First-principles data

HISS gives the RhIrW (010) surface (space group P2_1/m) (4.3 Å thin film) a density of states within about 0.2 eV of the Fermi level of 0.547 states/eV per atom. GGA-PBEsol gives the ZnZrSc2 (110) surface (space group P4/mmm) (4.5 Å thin film) a density of states within about 0.2 eV of the Fermi level of 1.017 states/eV per atom. r²SCAN gives the Au2RhBa5 (010) surface (space group Pbam) (13.4 Å thin film) a density of states within about 0.2 eV of the Fermi level of 0.796 states/eV per atom. HSE12s predicts that the (010) surface of Ta5Ru6Pt (space group Immm) (10.2 Å film) has a density of states within about 0.2 eV of the Fermi level of 0.361 states/eV per atom. r²SCAN gives the AlMg5Ca6 (100) surface (space group Immm) (8.2 Å thin film) a density of states within about 0.2 eV of the Fermi level of 0.796 states/eV per atom. r²SCAN predicts that the RuV8 (101) surface (space group I4/mmm) (8.4 Å thin film) has a density of states within about 0.2 eV of the Fermi level of 1.179 states/eV per atom. SG4 gives the β-Po (11-20) surface (11.9 Å thin film) (remark: doubtful) a density of states within about 0.2 eV of the Fermi level of 0.473 states/eV per atom. GGA-PBEsol predicts that the SnInCu (110) surface (space group F-43m) (8.9 Å thin film) (remark: doubtful) has a density of states within about 0.2 eV of the Fermi level of 0.325 states/eV per atom.